Simulation summary

CaRu3B2 (space group P6/mmm) was studied in DFT (r2SCAN), where its worst-axis resistivity scaling figure of merit ρ0 × λ equals 16.0 ×10⁻¹⁶ Ω m² and its degree of transport spin polarisation equals 12 %. Within DFT (r2SCAN), CuGe₂As₃ (space group Imm2, orthorhombic) is found to have a worst-axis resistivity scaling figure of merit ρ0 × λ of 281 ×10⁻¹⁶ Ω m². Sr2Rh3PdAs4 (space group P-4m2) was studied in DFT (r2SCAN), where its worst-axis resistivity scaling figure of merit ρ0 × λ equals 36.2 ×10⁻¹⁶ Ω m². Mg4Pd2InAl (space group P-6m2) was studied in DFT (r2SCAN), where its worst-axis resistivity scaling figure of merit ρ0 × λ equals 20.5 ×10⁻¹⁶ Ω m². Cu₆Zn₆Sn (space group Immm, orthorhombic) was studied in DFT (r2SCAN), where its worst-axis resistivity scaling figure of merit ρ0 × λ equals 16.4 ×10⁻¹⁶ Ω m². LaCo₂B₂ (space group I4/mmm, tetragonal) was studied in DFT (r2SCAN), where its worst-axis resistivity scaling figure of merit ρ0 × λ equals 16.4 ×10⁻¹⁶ Ω m². Within DFT (r2SCAN), YMg₅Ni (space group Cmcm, orthorhombic) is found to have a worst-axis resistivity scaling figure of merit ρ0 × λ of 26.9 ×10⁻¹⁶ Ω m². Ag2FeF8 (space group P-3m1) was studied in r2SCAN+U, where its worst-axis resistivity scaling figure of merit ρ0 × λ equals 854 ×10⁻¹⁶ Ω m².